## Ga<sub>2</sub>AlP<sub>3</sub> (space group Cm), Cm ordering, 39% unlike pairs
MS2 results
remark: doubtful: it includes the strain energy of another functional's geometry
energy relative to the Cm order with 44% unlike pairs: -0.067 meV/atom

## ordered ZnS<sub>0.5</sub>Se<sub>0.5</sub> (space group Cm), Cm ordering, 61% unlike pairs
AM05 results
remark: doubtful: it includes the strain energy of another functional's geometry
energy relative to the Cm order with 44% unlike pairs: -2.997 meV/atom